SevenNet-0+D3(BJ) (machine-learned potential) predicts that the (001) facet of ZrCu2Na2S4 (C2/m) (6.5 Å film) has a surface energy γ of 0.50 J/m2.

MACE-MPA-0 (machine-learned potential) gives the (10-10) facet of CoIr2Ru3 (P-3m1) (6.9 Å film) a surface energy γ of 2.72 J/m2.